First-principles data

Q: What does GGA-PBE give for ordered Hf$_{0.5}$Zr$_{0.5}$O$_2$ [Pban] ((100) biaxial strain, ε = +1%)?
A: The longest Zr–X distance (X = first-shell neighbor) is 2.078 Å and the strain perpendicular to the (100) plane is -0.393 %.

Q: What does r²SCAN give for ordered Hf$_{0.6}$Zr$_{0.2}$Ti$_{0.2}$N [Imm2] ((001) biaxial strain, ε = +0.75%)?
A: The longest Zr–X distance (X = first-shell neighbor) is 2.309 Å and the strain perpendicular to the (001) plane is -0.505 %.

Task: estimate the GGA-PBE result for Zr3Ge3N8 [Imm2].
Answer: longest Zr–X distance (X = first-shell neighbor) 2.284 Å

Task: estimate the GGA-PBE result for Zr$_3$NbTi$_4$Si$_8$ [Pmm2] ((001) biaxial strain, ε = -0.8%).
Answer: longest Zr–X distance (X = first-shell neighbor) 3.098 Å and strain perpendicular to the (001) plane 1.071 %

Q: What does GGA-PBEsol give for ZrNiGe2 [Pmn21] (+2% biaxial strain in the (010) plane)?
A: The longest Zr–X distance (X = first-shell neighbor) is 3.095 Å and the strain perpendicular to the (010) plane is -2.082 %.

Q: What does GGA-PBEsol give for Zr2SiGeO8 [Pmmm]?
A: The longest Zr–X distance (X = first-shell neighbor) is 2.089 Å.

Task: estimate the GGA-PBEsol result for monoclinic zirconia [P2$_1$/c] (uniaxial strain ε = -0.75% along [010]).
Answer: longest Zr–X distance (X = first-shell neighbor) 2.250 Å and mean lateral strain ε$_{lat}$ 0.364 %

Q: What does GGA-PBEsol give for ordered Hf$_{0.25}$Zr$_{0.5}$Ti$_{0.25}$O$_2$ [C222] (uniaxial strain ε = +1.6% along [001])?
A: The longest Zr–X distance (X = first-shell neighbor) is 2.159 Å and the mean lateral strain ε$_{lat}$ is -0.674 %.

Task: estimate the GGA-PBEsol result for ZrV$_3$O$_8$ [C2/m] (uniaxial strain ε = -3% along [010]).
Answer: longest Zr–X distance (X = first-shell neighbor) 2.071 Å and mean lateral strain ε$_{lat}$ 1.058 %

Q: What does r²SCAN give for ordered Hf$_{0.25}$Zr$_{0.25}$Ti$_{0.5}$O$_2$ [P2] (uniaxial strain ε = +1.5% along [010])?
A: The longest Zr–X distance (X = first-shell neighbor) is 2.168 Å.

Task: estimate the GGA-PBEsol result for CaZrSi$_2$ [Amm2] ((001) biaxial strain, ε = +2%).
Answer: longest Zr–X distance (X = first-shell neighbor) 2.999 Å and strain perpendicular to the (001) plane -0.952 %

Task: estimate the GGA-PBE result for ZrPtSi$_2$ [Pmn2$_1$] ((010) biaxial strain, ε = -2.4%).
Answer: longest Zr–X distance (X = first-shell neighbor) 3.712 Å and strain perpendicular to the (010) plane 2.798 %

Q: What does r²SCAN give for HfZrN2 [Pmma]?
A: The longest Zr–X distance (X = first-shell neighbor) is 2.280 Å.

Q: What does DFT-LDA give for Hf2ZrCN2 [Imm2] (-1% biaxial strain in the (001) plane)?
A: The longest Zr–X distance (X = first-shell neighbor) is 2.307 Å and the strain perpendicular to the (001) plane is 0.654 %.

Task: estimate the GGA-PBE result for Hf4Zr2C3N3 [Cm] (+1.2% biaxial strain in the (010) plane).
Answer: longest Zr–X distance (X = first-shell neighbor) 2.411 Å and strain perpendicular to the (010) plane -0.620 %

Task: estimate the GGA-PBE result for ordered Ba$_{0.8}$Sr$_{0.2}$ZrO$_3$ [Cmmm] ((001) biaxial strain, ε = +0.75%).
Answer: longest Zr–X distance (X = first-shell neighbor) 2.135 Å and strain perpendicular to the (001) plane -0.387 %

Task: estimate the PBE+D3(BJ) result for ZrMo$_3$S$_8$ [Pmm2] ((010) biaxial strain, ε = +1.2%).
Answer: longest Zr–X distance (X = first-shell neighbor) 2.568 Å and strain perpendicular to the (010) plane -0.418 %

Task: estimate the r²SCAN result for ZrTi3O8 [Immm] (+1% biaxial strain in the (001) plane).
Answer: longest Zr–X distance (X = first-shell neighbor) 2.100 Å and strain perpendicular to the (001) plane -0.337 %

Task: estimate the GGA-PBE result for Zr$_3$GeO$_8$ [Immm] (uniaxial strain ε = +2% along [010]).
Answer: longest Zr–X distance (X = first-shell neighbor) 2.166 Å and mean lateral strain ε$_{lat}$ -0.214 %

Task: estimate the r2SCAN+D3(BJ) result for ZrCl$_4$ (zirconium tetrachloride) [P2/c] (at a pressure of 6 GPa).
Answer: longest Zr–X distance (X = first-shell neighbor) 2.618 Å and relative volume variation -18.64 %

Task: estimate the GGA-PBEsol result for Pb2ZrTiO6 [Amm2].
Answer: longest Zr–X distance (X = first-shell neighbor) 2.316 Å

Task: estimate the GGA-PBEsol result for ZrTaNbN$_3$ [Amm2].
Answer: longest Zr–X distance (X = first-shell neighbor) 2.290 Å

Task: estimate the r²SCAN result for ZrMoIr$_2$Si$_2$ [Pmc2$_1$] (at a pressure of 4 GPa).
Answer: longest Zr–X distance (X = first-shell neighbor) 3.400 Å and relative volume variation -1.565 %

Q: What does GGA-PBE give for ordered Co$_2$Hf$_{0.5}$Zr$_{0.5}$Si$_2$ [Cmmm] (uniaxial strain ε = -3% along [010])?
A: The longest Zr–X distance (X = first-shell neighbor) is 3.004 Å and the mean lateral strain ε$_{lat}$ is 0.995 %.